First-principles data

Q: What does HISS give for a regular Si-Si bond near the interface of SiO2 on Si(001) (model 3) (1.6 Å into the Si from interface 1, total charge 0, reaction: Si-Si + H2S → Si-SH + H-Si) (remark: one path at one site in one model; an end point may not be fully relaxed; more than one step, with one saddle converged; not checked against measurements)?
A: The E_TS − E(site⁰) − E(H2S, gas) is 3.20 eV.